At the HSE06+D3 level, CGa<sub>4</sub>Cl<sub>6</sub>O (space group #160) (at 1 GPa) shows a theoretical band gap of 3.6 eV.

At the PBEsol+D3(BJ) level, calcium orthostannate (space group #55) ((010) plane strained biaxially by -1.5%) shows a theoretical band gap of 2.9 eV. Experimentally, unstrained Ca2SnO4 (Pbam) has a band gap of 5.05 eV.

According to HSE06 hybrid DFT, cobalt phosphoselenide (space group #14) has a theoretical band gap of 0.9 eV.

At the DFT-LDA level, Mn<sub>2</sub>FeAl<sub>3</sub> (space group #123) ((001) plane strained biaxially by +2%) shows a theoretical band gap of 0.0 eV.